GaGe$_2$In$_2$ScTe$_6$ (C2, No. 5) was studied in PBEsol (remark: doubtful: the cell and its end members may not have kept one structure), where its energy of mixing from InGeGaTe3 and InGeScTe3 in the Imm2 structure equals -4.438 meV/atom.